Computed values

At the RPBE//rev-vdW-DF2 level, W((CH₃)₃CN)(N(CH₃)₂)(ads) → W(N(CH₃)₂)(ads) + (CH₃)₃CN(ads) on W(110) (remark: this method puts whole depositions too far uphill) shows a ΔE_rxn (species adsorbed separately) of 0.27 eV. At the RPBE//rev-vdW-DF2 level, the reaction star-C4* → CCC* + C* on Al/Sc-terminated Al3Sc(111) (star-C4: three bare carbon atoms around a fourth) shows an Ea from the adsorbed reactant of 1.94 eV. At the r2SCAN ΔSCF on r2SCAN+rVV10 geometries level, an O atom (in C4H9AlO; bonded to C and Al; accepting an H bond from O) of the adsorbed product of the step O-AlMe(OiPr)* + H → O-Al(OiPr)(CH2)* + H2 (earlier: AlMe2(OiPr) monomer binds at O-H and loses Me as CH4) on α-cristobalite SiO₂(101) surface with 4.9 single silanol groups per nm² (coverage 0.61 × 10¹⁴ cm⁻²) (remark: its lab check passed, but had no case like this; the product may have lower forms) shows an O 1s core-level binding energy (CLBE, from the surface's pre-adsorption vacuum level, aligned to one measured peak) of 536.79 eV, an oxygen 1s core-electron binding energy shift (ΔCEBE) from the same level in the substrate of -1.18 eV, an initial-state contribution to the O 1s core-level shift relative to the substrate peak of -0.98 eV and a final-state contribution to the O 1s core-level shift relative to the substrate peak of -0.20 eV. According to r2SCAN+rVV10, the band of the O-H stretch of OH bonded to two Al (the higher in wavenumber of 2 such; 3 modes per cell) at the reacting site after the step O-H* + O-HfCl3* → (O)2HfCl2* + HCl (earlier: HfCl4 binds at O-H and loses Cl as HCl) on hydroxylated α-Al2O3(0001), with 15.3 bridging OH per nm² (1.4 nm² cell) (remark: the product may have lower forms) has a mean bond length ⟨r⟩ of the stretching bonds of 0.959 Å and a longitudinal Cartesian force constant between the bonded atoms of 50.6 eV/Å². According to HSE06 on r2SCAN+rVV10 geometries, orthorhombic Pca2₁ HfO₂ ((111) orientation, -1% biaxial strain, uniform P reversal, polar ↔ spacer layer exchange) (remark: another path to the same state is lower) has a theoretical E_gap (at the transition state) of 6.54 eV. At the r2SCAN level, an O atom (bonded to 2 Ga and 1 Zn; 3.70 Å from the defect) at interstitial H (charge -1; as H on metal; nearest metals Zn at 1.6 Å, Zn at 1.7 Å, In at 3.3 Å, Zn at 3.4 Å and Zn at 3.4 Å) in amorphous InGaZnO4 of low density (5.24 g/cm³) (remark: not checked against measurements; a learned potential made the glass; usually not the lowest form at this charge; without the cell's charged background, about 0.2 eV higher per unit of positive charge; with the core hole its sign may differ) shows an O 1s binding energy shift in the initial-state approximation, relative to the O mean in the pristine film of 0.39 eV and an initial-state O 1s core-level binding energy shift relative to the same atom in the defect-free structure of -0.04 eV. According to harmonic transition-state theory on RPBE//rev-vdW-DF2, CH₃C(CH₃)OH* → CH₃C(CH₃)O* + H* on Ru(0001) has a log10(kf/s⁻¹) at 200 °C of 6.9, a log10(kf/s⁻¹) at 300 °C of 8.0, a log10(kf/s⁻¹) at 400 °C of 8.8 and a log10 kb (s⁻¹ per site, unit coverages) at 300 °C of 2.7. At the rev-vdW-DF2//r2SCAN+rVV10 level, MoO2Cl2 adsorbed on a full inhibitor layer of acetylacetone (enol) (bound by Hacac + NH2* → C5H7O2* + NH3; 3.4 per nm²), less one molecule per cell, on a-Si₃N₄ with 4.3 NH₂/nm² and 4.3 NH/nm² (1.16 nm² of surface per supercell) (remark: not checked against measurements; one patch of a glass that a learned potential made; the slab has a lower form) shows a molecular ΔE_ads (negative for binding) of -0.82 eV. At the r2SCAN+rVV10 level, one H2O molecule in SiCO glass without hydrogen (carbon content 9 at.%, represented by Si₄₂C₁₀O₆₄) (static, min.-energy site, 1 cell, d(center–nearest atom) = 2.67 Å in pristine glass, min. contact d(H···O) = 1.94 Å) (remark: the glass is a bond-switching model; for the intact gas, which may also react with the glass) shows an ω_harm of the guest (highest mode, fixed host) of 3800 cm^-1, a 2nd highest harmonic normal-mode frequency of the gas species with the glass network fixed of 3670 cm^-1, an ω_harm of the guest (3rd highest mode, fixed host) of 1580 cm^-1, a 4th highest harmonic frequency of the guest (host atoms fixed) of 550 cm^-1, a 5th highest harmonic frequency of the guest (host atoms fixed) of 430 cm^-1 and a 6th highest harmonic frequency of the guest (host atoms fixed) of 330 cm^-1. At the r2SCAN-D4//ωB97X-D3(BJ) level, the gas-phase dissociation Ir(PMe3) → Ir + PMe3 (remark: not checked against measurements; includes a large, rough spin-orbit shift) shows a bond dissociation energy at 0 K of 2.95 eV. According to r2SCAN+rVV10, a free-standing (011) slab of antipolar orthorhombic (Pbca) Hf₀.₅Zr₀.₅O₂ with 5 cation layers (orientation given in the axes of a 10.0 × 5.2 × 5.1 Å cell, Hf planes alternating with Zr planes, both faces clean) (remark: not checked against measurements; it may have no barrier to the lower form; only metastable) has a surface excess stress parallel to the cell edge of length 7.29 Å (positive values indicate tension) of 5.90 N/m, a surface stress ⊥ 7.29 Å cell edge (+ tensile, − compressive) of -0.02 N/m and an absolute off-diagonal component of the surface stress tensor, with one axis along the 7.29 Å cell edge of 1.13 N/m. According to scalar-relativistic CCSD(T), a pair of neutral He and Cl atoms in vacuum (lowest state found, E(AB) − E(A) − E(B)) (remark: not checked against measurements) has a V(r = 0.6 Å) of 67.68 eV, a V(r = 0.7 Å) of 40.01 eV, a V(r = 0.8 Å) of 25.24 eV, a V(r = 0.9 Å) of 17.22 eV, a V(r = 1 Å) of 12.17 eV and a V(r = 1.1 Å) of 8.677 eV.